DFT results

r2SCAN predicts that CoIr (C2/m, monoclinic) has a maximum ρλ over the transport axes of 10.4 ×10⁻¹⁶ Ω m² and a current spin polarization of 0.0 %.
HSE06 gives Sm2HfS5 (Pnma, orthorhombic) (remark: 4f levels left out) a calculated energy gap of 1.9 eV.
r2SCAN gives Pt2RhGe (P4/mmm) an unscreened Drude plasma frequency ħω_p of 3.65 eV, a lowest principal unscreened plasma frequency of 3.53 eV, a lowest plasmon energy ħω_pl of 20.90 eV, a solar absorptance of an opaque sample of 41 %, a luminous transmittance T_lum for a 10 nm thin film of 9 % and a hyperbolic window width of 0.00 eV.
r2SCAN+U gives TiVO4 (Pm, monoclinic) an electron density-of-states effective mass of 3.4 m₀, a Nc at 300 K of 1.6e+20 cm^-3, an E(next same-spin CB) − E(lowest CB) of 0.00 eV, a separation between Ec↑ and Ec↓ of 0.41 eV, a valence-band hole effective mass of 4.3 m₀ and a valence-band density-of-states effective mass of 4.8 m₀.
r2SCAN+rVV10 predicts that Cs4SnGeS6 (Cm, monoclinic) has a first-order pressure coefficient of the electronic gap of 18.3 meV/GPa, a calculated band gap volume deformation potential of -0.31 eV, a calculated direct band gap deformation potential ∂Eg,dir/∂ln V of -1.03 eV and a bulk modulus of 17.0 GPa.
r2SCAN+U+rVV10 shifted to the HSE06 gap gives BaMoCl6 (R-3) a long-wavelength index of refraction of 2.01, a clamped-ion dielectric permittivity ε(∞) of 4.05, a refractive index at a wavelength of 589 nm of 2.14, an optical anisotropy Δn in the long-wavelength limit of 0.003, a birefringence value (Δn) at λ = 589 nm of 0.171 and a threshold energy for direct absorption of 1 per micrometer of 1.61 eV.
r2SCAN gives Sc2SiSe (P4/mmm, tetragonal) a L* of 70, a CIELAB red-green coordinate a* of 0.00, a b* of 0.00 and a C* (CIELAB color) of 0.00.
HSE06 predicts that Cs2NaSnOF5 (I4mm, tetragonal) has a calculated energy gap of 4.6 eV.
r2SCAN+rVV10 gives Na2B2O4(OH)4·6H2O (P-1, triclinic) an electron band mass of 2.20 m₀.
r2SCAN gives ordered Ga0.2Al0.8 (R-3m, rhombohedral) a L* of 96, a CIELAB red-green coordinate a* of 0.00, a b* of -1 and a C* (CIELAB color) of 1.
r2SCAN gives Hf2MoC3 (P-3m1) a maximum ρλ over the transport axes of 29.2 ×10⁻¹⁶ Ω m².
r2SCAN gives Rb5Np2O8(O2)2 (C2/m, monoclinic) a μ_0M_s of 0.031 T and an electron spin polarisation at εF of -92 %.
r2SCAN shifted to the HSE06 gap predicts that ordered Ga0.5Al0.5F3 (R-3, rhombohedral) has a long-wavelength index of refraction of 1.41, a clamped-ion dielectric permittivity ε(∞) of 1.99, a refractive index at a wavelength of 589 nm of 1.42, an optical anisotropy Δn in the long-wavelength limit of 0.001, a birefringence value (Δn) at λ = 589 nm of 0.001 and an Abbe number (νd) of 120.
r2SCAN predicts that LaSc2 (R-3m) (remark: metallic, and in good metals electrons carry most of the heat) has a bulk/shear modulus ratio of 1.50, a longitudinal sound velocity vL of 4.07 km s⁻¹, a shear sound velocity of 2.42 km s⁻¹, an average sound velocity of 2.68 km s⁻¹, a Debye temperature of 262 K and a minimal lattice thermal conductivity (k_min) of 0.54 W/(m·K).
r2SCAN gives MgAg9Al2 (P4/mmm, tetragonal) a maximum ρλ over the transport axes of 11.8 ×10⁻¹⁶ Ω m².
r2SCAN predicts that Cu2MgSiSe2S2 (C2, monoclinic) has an avg. Bader charge (Cu) of 0.47 e, an avg. Bader charge (Mg) of 1.66 e, an avg. Bader charge (Si) of 2.40 e, an avg. Bader charge (Se) of -1.17 e and an avg. Bader charge (S) of -1.33 e.
r2SCAN gives Cu2In2TeS3 (C2, monoclinic) a ΔE_hull of 29 meV atom⁻¹, a cohesive energy (E_coh) of 3.51 eV per atom, a density ρ of 5.18 g/cm^3 and a spin-orbit-corrected formation energy per atom of -0.541 eV per atom.
r2SCAN gives Sc5Si6 (Cmmm, orthorhombic) a reflectivity at 450 nm of 46 %, a reflectivity at 550 nm of 50 %, a reflectivity at 633 nm of 53 % and a reflectivity at 650 nm of 53 %.
r2SCAN+U gives Sr2MnIrO6 (I4/m, tetragonal) a calculated Eg^SOC of 0.00 eV.
r2SCAN+rVV10 gives CsCrP2OS6 (C2, monoclinic) a μ_0M_s of 0.13 T.
r2SCAN+rVV10 predicts that GaPTeSe3 (P1, triclinic) has an electron effective mass along a direction 14° from [111] of 0.48 m₀, an effective electron mass at 16° to the a direction of 0.61 m₀ and an electron effective mass along a direction 10° from [01−1] of 0.80 m₀.
r2SCAN predicts that Mn3Fe (Pmmm, orthorhombic) has a μ_0M_s of 1.22 T and an electron spin polarisation at εF of -34 %.
r2SCAN gives La2Co4Ge3Sb (P4mm, tetragonal) a ΔHf of -0.5 eV per atom.
r2SCAN+SOC predicts that LaGaF6 (Fm-3m) has a r²SCAN bandgap including SOC of 7.34 eV.